formula	symmetry	case	theory	remark	result
BeSe	No. 216	stretched along [100], otherwise unconstrained	r2SCAN	past the first instability in r2SCAN	tensile stress (true) at 30% extension 30.0 GPa; tensile stress (true) at 32.5% extension 31.5 GPa; tensile stress (true) at 35% extension 32.9 GPa; tensile stress (true) at 37.5% extension 34.0 GPa; tensile stress (true) at 40% extension 34.9 GPa; tensile stress (true) at 42.5% extension 35.7 GPa
TiN	Fm-3m	ordered alloy with Si on 1 of 8 N sites, neutral Ti8N7Si cell of symmetry Fm-3m, in tension along [100], other stresses relaxed	r2SCAN	-	tensile stress (true) at 15% extension 29.1 GPa; tensile stress (true) at 17.5% extension 28.6 GPa; tensile stress (true) at 20% extension 26.9 GPa